DFT results

r2SCAN+D3(BJ)-ATM gives Bi on the Sn site (Bi_Sn) (6-fold site) in a sheet of Sn2O3 (sublattice concentration 1/12) a M_tot per cell of 1 μ_B and a maximum local spin moment of 0.125 μ_B.
PBEsol+SOC predicts that a neutral Al vacancy (V_Al) (site 4 of 4) in Ga4Al4As7Sb in No. 8 (32-atom host supercell) (remark: doubtful: the moment doesn't fit the electron count, so bands are partly filled on this k-mesh) has a M_tot per cell of 0.780 μ_B, a maximum local spin moment of 0.183 μ_B and a maximum absolute local orbital moment of 0.003 μ_B.
DFT (LDA) predicts that Pb on the Ta site (Pb_Ta) in ferroelectric LiTaO3 in No. 161 (sublattice concentration 1/8) has a M_tot per cell of 0.999 μ_B and a maximum local spin moment of 0.107 μ_B.
EV93 gives a neutral O vacancy (V_O) (next to 2 Zr) in Ba3Zr2TiO9 in No. 164 (30-atom host supercell) (remark: doubtful: the moment doesn't fit the electron count, so bands are partly filled on this k-mesh) a M_tot per cell of 1.823 μ_B and a maximum local spin moment of 0.298 μ_B.
rVV10 gives a neutral H interstitial defect (H_i) in CrI3 in No. 162 (24-atom host supercell) a M_tot per cell of 19 μ_B and a maximum local spin moment of 3.211 μ_B.
DFT-PBEsol predicts that Te on the vanadium site (Te_V) in Zn3V2O8 in No. 64 (sublattice concentration 1/4) has a M_tot per cell of 1 μ_B and a maximum local spin moment of 0.261 μ_B.
rVV10 predicts that a neutral native Br interstitial (Br_i) in NbCl3Br in No. 12 (30-atom host supercell) has a M_tot per cell of 1 μ_B and a maximum local spin moment of 0.335 μ_B.
PBEsol+SOC predicts that a neutral native Sc interstitial (Sc_i) in CsScS2 in No. 166 (28-atom host supercell) (remark: doubtful: the moment doesn't fit the electron count, so bands are partly filled on this k-mesh) has a M_tot per cell of 1.47 μ_B, a maximum local spin moment of 0.410 μ_B and a maximum absolute local orbital moment of 0.006 μ_B.
DFT-PBEsol predicts that Na on the In site (Na_In) in orthorhombic InVO4 (sublattice concentration 1/6) has a M_tot per cell of 2 μ_B and a maximum local spin moment of 0.117 μ_B.
EV93 gives P substituting for O in rock-salt BaO in Fm-3m (1 in 16) a M_tot per cell of 0.993 μ_B and a maximum local spin moment of 0.283 μ_B.
LDA+U gives Sb on the S site (Sb_S) (site 4 of 5) in 15R-ZnS (Sb doping level: 20%) (remark: doubtful) a M_tot per cell of 0.000 μ_B and a maximum local spin moment of 0.000 μ_B.
DFT-r2SCAN predicts that Fe on the Zn site (Fe_Zn) in cubic ZnO2 (Fe doping level: 25%) has a M_tot per cell of 0.000 μ_B and a maximum local spin moment of 2.271 μ_B.
mBEEF predicts that a neutral Ba vacancy (V_Ba) in Ba2AuO2Cl in No. 166 (42-atom host supercell) has a M_tot per cell of 2 μ_B and a maximum local spin moment of 0.251 μ_B.
TM predicts that Br substituting for Cl (site 1 of 2) in Na2PbMnCl6 in R3 (1 in 24) has a M_tot per cell of 20 μ_B and a maximum local spin moment of 4.473 μ_B.
WC gives Ge substituting for As in Zn2Si2P3As in C2 (1 in 4) (remark: doubtful) a M_tot per cell of 0.005 μ_B and a maximum local spin moment of 0.002 μ_B.
DFT-r2SCAN predicts that a neutral Sb-on-In antisite (next to 2 P and 2 Sb) in In5AlP4Sb2 in Pmm2 (24-atom cell) has a M_tot per cell of 0.063 μ_B and a maximum local spin moment of 0.017 μ_B.
AK13 gives Pb on the Sc site (Pb_Sc) in thortveitite-type Sc2Ge2O7 in No. 12 (Pb doping level: 25%) a M_tot per cell of 0.972 μ_B and a maximum local spin moment of 0.305 μ_B.
PBEsol+SOC gives Tl on the Cd site (Tl_Cd) in rhombohedral UCdO4 (sublattice concentration 1/4) (remark: doubtful: the moment doesn't fit the electron count, so bands are partly filled on this k-mesh) a M_tot per cell of 0.856 μ_B, a maximum local spin moment of 0.280 μ_B and a maximum absolute local orbital moment of 0.010 μ_B.
r2SCAN+D3(BJ) predicts that Bi on the Ge site (Bi_Ge) (4-fold site) in titanite-type CaGe2O5 in No. 15 (sublattice concentration 1/8) has a M_tot per cell of 1 μ_B and a maximum local spin moment of 0.208 μ_B.
DFT-PBEsol predicts that Ni on the In site (Ni_In) in In2S3 in No. 167 (sublattice concentration 1/12) has a M_tot per cell of 1 μ_B and a maximum local spin moment of 0.572 μ_B.
DFT-PBEsol predicts that In on the Hf site (In_Hf) (site 1 of 3) in Hf3SnO8 in No. 3 (sublattice concentration 1/6) has a M_tot per cell of 1 μ_B and a maximum local spin moment of 0.114 μ_B.
DFT-HSE06 predicts that Ga on the Zn site (Ga_Zn) (site 1 of 3) in ordered Mg0.25Zn0.75S in No. 8 (sublattice concentration 1/12) (remark: doubtful) has a M_tot per cell of 0.500 μ_B and a maximum local spin moment of 0.143 μ_B.
DFT-HSE06 gives Hf on the Nb site (Hf_Nb) in NbVF6 in No. 225 (sublattice concentration 1/4) (remark: not the ground state) a M_tot per cell of 9 μ_B and a maximum local spin moment of 2.689 μ_B.
AM05 predicts that Bi substituting for Zr in ZrF4 in I41/amd (1 in 8) has a M_tot per cell of 1 μ_B and a maximum local spin moment of 0.224 μ_B.